First-principles data

At the r²SCAN+rVV10 level, MgSnS3 (R-3) shows an electron effective mass of 0.66 m_0.